Calculated properties

r2SCAN meta-GGA gives Tl₂Se₃O₇ (P1̄) a volume of 19 A^3/atom.

r2SCAN meta-GGA predicts that YCu6O8Br (Fm-3m) has an oxygen 2p occupation number per atom of 5.0 and a barycentre of the filled part of the O 2p band referenced to the Fermi energy of -4.02 eV.

r2SCAN+rVV10 gives YPuI₄ (P2/m) a magnetic moment per atom of 1.1 Bohr magnetons per atom.

r2SCAN+rVV10 gives C₁₇H₁₀N₄O₅ (C2/c) an average volume of carbon atoms by Bader partitioning of 8.8 Å3, an average volume of hydrogen atoms by Bader partitioning of 4.2 Å3, an average volume of oxygen atoms by Bader partitioning of 16.6 Å3 and an average volume of nitrogen atoms by Bader partitioning of 12.6 Å3.

r2SCAN+rVV10 shifted to the HSE06 gap predicts that NaP₁₅ (P1̄) has a principal index of refraction at λ = 589 nm with vibration direction 50° from c of 3.09, a principal index of refraction at λ = 589 nm with vibration direction 42° from c of 3.22 and a RI at 589 nm (vibration direction 44° from b) of 3.60.

r2SCAN+U+rVV10 gives CuCdCl4 (C2/c) a magnetic moment per atom of 0.0 Bohr magnetons per atom.

r2SCAN meta-GGA gives Ca₃Sc₂HfAs₆ (C2/m) a magnitude of e²qQ/h at the Hf site of 87.4 MHz and a highest zero-field quadrupole resonance frequency of the Hf nuclei of 18.7 MHz.

r2SCAN meta-GGA predicts that CaLaIrCu (Amm2) has a N(EF) including spin-orbit coupling of 0.55 per eV per atom and a spin-orbit-corrected cohesive energy E_coh of 4.44 eV atom⁻¹.

r2SCAN meta-GGA predicts that Ni2PdS4 (Fd-3m) has a G of 33.3 GPa, a Young's modulus of 91.4 GPa, a Poisson's ratio of 0.37, a density of 5.23 g/cm3, an incompressibility K of 118 GPa and a universal anisotropy index (5G_V/GR + KV/KR − 6) of 0.06.

r2SCAN meta-GGA gives SrPt2GeSb (P21/m) a Sr 4d contribution to N(EF) in states per eV per Sr atom of 0.36, a Pt 5d contribution to N(EF) in states per eV per Pt atom of 0.29, a Ge 4s contribution to N(EF) in states per eV per Ge atom of 0.047, a Ge 4p contribution to N(EF) in states per eV per Ge atom of 0.35, a Sb 5s contribution to N(EF) in states per eV per Sb atom of 0.032 and a Sb 5p contribution to N(EF) in states per eV per Sb atom of 0.47.

r2SCAN meta-GGA predicts that Ti₄C₃N (Pm3̄m) has a CIE L* of 69, a CIELAB red-green coordinate a* of 2, a b* (CIELAB color) of -6 and a CIE 1976 a,b chroma of 6.

HSE06 hybrid DFT gives RbPb₂YF₈ (Pmmm) a calculated band gap Eg of 5.7 eV.

r2SCAN meta-GGA predicts that Cu12Au3Ga (P4/mmm) has a N(EF) of 0.29 per eV per atom.

r2SCAN meta-GGA predicts that Eu₂Zn(BO₃)₂ (C2/m) has an on-site magnetic moment m_Eu of 6.78 μB.

r2SCAN meta-GGA predicts that HfCu2Ga2 (I4/mmm) has a first-neighbor distance r(Ga–Ga) of 2.35 Å, a closest Cu–Ga contact distance of 2.38 Å and a closest Hf–Ga contact distance of 2.95 Å.

r2SCAN meta-GGA predicts that Pt₇Bi (Fm3̄m) has a N(EF) of 1.20 per eV per atom.

r2SCAN meta-GGA predicts that Ni₅CuZn₃ (P6̄2m) has a real part of the relative permittivity at 633 nm of -9.5 and an ε2 at 633 nm of 16.

r2SCAN+rVV10 predicts that La₅In₂Bi₂ (Cmce) has a N(EF) of 0.70 per eV per atom.

r2SCAN+rVV10 shifted to the HSE06 gap gives Tl₄SiSe₄ (C2/c) a long-wavelength index of refraction of 3.05, an ε∞ of 9.28, a n(589 nm) of 3.80, an optical anisotropy Δn in the long-wavelength limit of 0.088, a birefringence (λ = 589 nm) of 0.273 and a direct optical absorption onset E_onset at 1 μm⁻¹ of 1.99 eV.

r2SCAN meta-GGA gives V₂Te₃ (P1̄) a logarithmic volume derivative of the magnetic moment of 0.42 and an incompressibility K of 50.5 GPa.

r2SCAN+U predicts that Cs₂SrPuO₄ (P2/m) has a formation energy per atom of -2.6 eV atom⁻¹.

r2SCAN shifted to the HSE06 gap predicts that Ca₃RhO₆ (R3̄) has a calculated absorption onset energy minus bandgap of 0.13 eV, a direct optical absorption onset E_onset at 10 μm⁻¹ of 1.89 eV, an optical absorption coefficient for vertical transitions at a wavelength of 589 nm of 24 per μm and an ideal PCE at 0.5 μm absorber thickness (direct transitions only) of 25.8 %.

r2SCAN meta-GGA gives YAg5 (C2/m) an imaginary part of the interband dielectric function at 0.5 eV of 66, an imaginary part of the interband dielectric function at 0.75 eV of 45, an imaginary part of the interband dielectric function at 1 eV of 28, an imaginary part of the interband dielectric function at 1.25 eV of 17, an imaginary part of the interband dielectric function at 1.5 eV of 13 and an imaginary part of the interband dielectric function at 2 eV of 9.7.

r2SCAN+U predicts that CsNiAsF₆ (C2) has a closest As–F contact distance of 1.85 Å, a closest Ni–F contact distance of 1.94 Å and a closest Cs–F contact distance of 2.96 Å.